Simulation summary

Calculations on Cd5Hg3Se6Te2 (R3m) (-0.75% uniaxial strain along [1-100]) with r2SCAN meta-GGA yield a lattice constant a of 4.408 Å, a lattice constant c of 86.71 Å, a density of 6.426 g/cm³, a mean distance to the nearest neighbour of 2.688 Å, a longest distance from Te to its first shell of neighbours of 2.836 Å and a mean transverse strain of 0.278 %. Calculations on monoclinic strontium lutetium bismuth oxide (Sr2LuBiO6) (No. 12) ((010) in-plane biaxial strain of +1.6%, no out-of-plane cell relaxation) with PBEsol+D3 yield a calculated smallest direct gap of 1.936 eV. With AM05, we obtain for cubic iron cobalt nitride (Fe3CoN4) (No. 215) a density of states within about 0.2 eV of the Fermi level of 0.521 states/eV per atom. Calculations on rhombohedral ordered LuAs0.5Sb0.5 (No. 166) with r2SCAN meta-GGA yield a calculated band gap of 0.00 eV. With r2SCAN meta-GGA, we obtain for Ta3W2Co (Cmmm) a net moment of 0.21 μB per atom. Calculations on triclinic cesium cadmium lead oxide (Cs2CdPbO4) (No. 1) with r2SCAN meta-GGA (remark: doubtful) yield a hole mass (harmonic mean over directions) of 3.000 m_e. Calculations on orthorhombic barium manganese selenide (Ba2MnSe4) (No. 69) (uniaxial strain ∥ [100]: -1%) with r2SCAN meta-GGA (remark: not the ground state) yield a largest spin moment on one atom of 3.457 μB, an energy relative to the unstrained cell of 0.358 meV/atom and a uniaxial stress, positive in tension of -0.561 GPa. Calculations on Ba3SSe2 (P-3m1) (-1% biaxial strain in the (11-20) plane) with GLLB-SC yield a calculated band gap of 4.06 eV. With GGA-PBEsol, we obtain for trigonal Pb3Cd3S2Se4 (No. 164) a volume of 24.2 Å³ per atom. With GGA-PBEsol, we obtain for orthorhombic intermetallic NbW5Mo (No. 42) ((001) in-plane biaxial strain of +2.25%, no out-of-plane cell relaxation) a density of states within about 0.2 eV of the Fermi level of 0.440 states/eV per atom, an energy relative to the unstrained cell of 31.92 meV/atom and a mean in-plane stress, positive in tension of 13.57 GPa. With GGA-PBEsol, we obtain for orthorhombic niobium tin carbide (Nb3SnC) (No. 63) a density of states within about 0.2 eV of the Fermi level of 0.637 states/eV per atom. Calculations on tetragonal lithium manganese tin selenide (Li2MnSnSe4) (No. 82) (+1.5% (110) biaxial strain) with HSE06 hybrid DFT yield a calculated band gap of 2.48 eV. Measurements on unstrained Li2MnSnSe4 (orthorhombic) find a band gap of 2.03 eV.